Computed values

crystal & system & theory & remark & principal component of A(¹⁷O) with the smallest absolute value [MHz] & principal component of A(¹⁷O) with the second-largest magnitude [MHz] & ¹⁷O principal hyperfine coupling constant (largest in magnitude) [MHz] & core-polarization contribution to the ¹⁷O isotropic hyperfine coupling constant [MHz] \\
\hline
m-HfO2 & tin–aluminum defect pair (Sn_Hf–Al_Hf), charge 0, spin 1/2, about C1 symmetry, nucleus: O with 1 Al at 2.11 Å, 1 Hf at 2.28 Å and 1 Sn at 2.28 Å, with the most spin & hybrid DFT (HSE06) & a lower, rearranged state exists & 79.3 & 80.2 & -307 & 111 \\
α-Al2O3 & tungsten at an interstitial site (W_i), charge +2, spin 1, about S6 symmetry, nucleus: O with 4 Al at 1.81 to 1.98 Å, 4.47 Å from the atom with the most spin, mean of 6 alike & hybrid DFT (HSE06) & - & -0.16 & -0.18 & -0.68 & 0.05 \\
bixbyite Y2O3 & vacancy–zirconium defect pair (Va_O–Zr_Y), charge 0, spin 1/2, on the Y site with 6 O at a mean 2.28 Å, about C1 symmetry, nucleus: O with 4 Y at 2.26 to 2.31 Å, 5.73 Å from the atom with the most spin & hybrid DFT (HSE06) & - & -6.25 & -6.48 & -10.6 & 0.89 \\
β-Ga2O3 & vacancy–lithium defect pair (Va_O–Li_Ga), charge +1, spin 1/2, on the Ga site with 4 O at a mean 1.84 Å and the O site with 3 Ga at a mean 1.91 Å, about C1 symmetry, nucleus: O with 1 Li at 1.87 Å and 2 Ga at 1.89 to 2.03 Å, with the most spin & hybrid DFT (HSE06) & - & 68.1 & 70.9 & -308 & 107 \\
rutile (TiO2) & ruthenium at the titanium position (Ru_Ti), charge +2, spin 1, about C2 symmetry, nucleus: O with 3 Ti at 1.93 to 1.99 Å, 3.98 Å from the atom with the most spin, mean of 2 alike & hybrid DFT (HSE06) & - & -0.02 & -0.06 & -1.68 & 0.33 \\